Computed values

According to r2SCAN+rVV10, Mg2CdSb2 (space group #137) has a volumetric mass density of 4.58 g/cc, an E_hull (compound itself excluded from the hull) of 6 meV per atom and a crystal binding energy relative to isolated atoms of 2.45 eV atom⁻¹. According to derived from perturbation theory for the dielectric response (r2SCAN), V2Mo2O11 (space group #166) has a birefringence in the layer plane of 0.000. According to r2SCAN+U, CuTa2O6 (space group Immm) has a total magnetic moment per atom of 0.0 μ_B/atom. According to r2SCANh, Na3Ca4(N3)3F8 (space group #12) has a static relative permittivity of 6. According to r2SCAN+rVV10, TaNbTe6 (space group #38) has an energy per unit area required to peel a layer from the bulk of 28.9 meV Å⁻². According to PBEsol with ACBN0's U's, CuBe2O3 (space group P42/mmc) has an average ACBN0 Hubbard U on the p orbitals of the most electronegative anion of 6.4 eV. At the r2SCAN+rVV10 level, Cs2HgSiTe4 (space group #15) shows a mean atomic volume of 41 Å3/atom. At the rev-vdW-DF2 level, SbTe2 (space group #164) shows a volumetric mass density of 6.55 g/cc, an E_hull (compound itself excluded from the hull) of 59 meV per atom and an electronic DOS g(E_F) of 0.67 per eV per atom. According to HSE06 hybrid DFT, Ba3AgGaTe5 (space group Pnma) has a calculated band-gap energy of 1.8 eV. According to r2SCAN+rVV10, the (102) surface of AgCuMgGeTe4 (space group I-4) has a surface energy γ of 0.5 J m⁻². At the r2SCAN's bands fitted to HSE06's (with spin-orbit coupling) level, NaInSb4 (space group Pnma) (temperature: 600, bands: hse06, carriers: electrons, doping: 19) shows an input bandgap (HSE06+SOC) of 0.61 eV. At the HSE06 hybrid DFT level, RaTaNbSe4 (space group Pm) shows a mean atomic volume of 26 Å3/atom.